First-principles data

Compound & Case & Method & Remark & Result \\
\hline
H-transfer step from adsorbed CH3CH2CH2 to the Ir(100) surface, CH3CH2CH2* → CH3CHCH2* + H* & - & optB88-vdW//rev-vdW-DF2 & not checked against measurements & ΔEr (each adsorbed species calculated separately) -0.59 eV \\
the reaction SiHOCH3* → SiOCH3* + H* on Si-terminated ZrSi2(021) (axes c < a < b) & - & r2SCAN+rVV10//rev-vdW-DF2 & not checked against measurements & ΔEr (each adsorbed species calculated separately) -0.69 eV \\
Ge(111) with every top Ge atom bearing a single F & etch step (*Ge)GeF3 + F(g) → *Ge• + GeF4(g) (F• breaking the last Ge-Ge back bond; once the site has reacted with 2 F2), 1.25 nm² cell & HSE06-D3(BJ)//r2SCAN+rVV10 & not checked against measurements; an adsorbed atom starts beneath the surface & overall reaction energy, separated reactants to separated products -3.12 eV \\
H2O* → OH* + H* on Mo(110) precovered with 8.9 Cl/nm² & 1.12 nm² cell & rev-vdW-DF2 & not checked against measurements; the layer rearranges into a higher form than its reference, and a lower one may exist & ΔEr (each adsorbed species calculated separately) -0.73 eV \\